First-principles data

We ran harmonic transition-state theory on RPBE//rev-vdW-DF2 on the reaction Ru(dmbd)(CO)3* + O* → Ru(CH3C(CH)C(CH2)CH3)(CO)3* + OH* on Ru(0001) (dmbd: 2,3-dimethylbutadiene) and found that its log10(k_rev/s⁻¹) at 300 °C, per site at unit coverages is 0.3.

When MoO2Br2* dissociation into MoO2Br* and Br* on the Si-terminated (112) surface of tetragonal MoSi2 with 12.1 preadsorbed O atoms per nm² (supercell area of 1.24 nm²) is calculated with harmonic transition-state theory on r²SCAN+rVV10//rev-vdW-DF2 (remark: the same calculation in rev-vdW-DF2 missed its lab check on clean surfaces' barriers; the surface itself rearranges; the layer has a lower arrangement that the search missed; the layer rearranges into a higher form than its reference, and a lower one may exist; may include a further rebuilding of the surface), the log10(k_rev/s⁻¹) at 300 °C, per site at unit coverages is -2.3.

When the bond-breaking step SiCH3* → CH3* + Si* on carbon-precovered molybdenum (110), 12.5 C nm⁻² (supercell area of 1.12 nm²) is calculated with harmonic transition-state theory on r²SCAN+rVV10//rev-vdW-DF2 (remark: the same calculation in rev-vdW-DF2 missed its lab check on clean surfaces' barriers; the surface itself rearranges; the layer rearranges into a lower form than its reference; an adsorbed state may be short-lived; the layer has a lower arrangement that the search missed; the barrier may be too high, as the path starts above the reactants' lowest state; counts from the reactant's rearranged layer; the top may be too high, as its layer is in a higher form than the reactant's; may include a further rebuilding of the surface; the barrier may be too low, as DFT didn't follow the whole path), the log10(k_rev/s⁻¹) at 300 °C, per site at unit coverages is -8.1.